Calculated properties

## Y diffusion in bulk hcp Ru
r2SCAN results
remark: this method missed its lab check
migration barrier of the pair of substitutional Y and a vacancy on Ru sites: 2.34 eV